tetragonal Ag2La2O2TeSe (P4mm, tetragonal); DFT (r2SCAN); nearest neighbours (La–O): 2.40 Å; nearest neighbours (Ag–Se): 2.78 Å; nearest neighbours (Ag–Te): 2.89 Å
rhombohedral MnCsCl3 (R-3m, rhombohedral); r2SCAN+U+rVV10; nearest neighbours (Mn–Cl): 2.51 Å; nearest neighbours (Cs–Cl): 3.62 Å
monoclinic Ge2SiAs3 (C2/m, monoclinic); r2SCAN+rVV10; nearest neighbours (Si–As): 2.37 Å; nearest neighbours (Ge–Si): 2.39 Å; nearest neighbours (Ge–As): 2.44 Å; nearest neighbours (Ge–Ge): 2.45 Å
rhombohedral In4HgP4S (R3m, rhombohedral); r2SCAN+rVV10; nearest neighbours (Hg–P): 2.46 Å; nearest neighbours (In–S): 2.48 Å; nearest neighbours (In–P): 2.54 Å
monoclinic V3Cr2TlS8 (Cm, monoclinic); DFT (r2SCAN); nearest neighbours (V–S): 2.32 Å; nearest neighbours (Cr–S): 2.36 Å; nearest neighbours (Tl–S): 3.28 Å
Bi2InTe4 (R-3m); r2SCAN+rVV10; nearest neighbours (Bi–Te): 3.06 Å; nearest neighbours (In–Te): 3.09 Å
rhombohedral Sb2Se3 (R-3m); r2SCAN+rVV10; nearest neighbours (Sb–Se): 2.79 Å
rhombohedral Hf4C3 (R-3m, rhombohedral); DFT (r2SCAN); nearest neighbours (Hf–C): 2.24 Å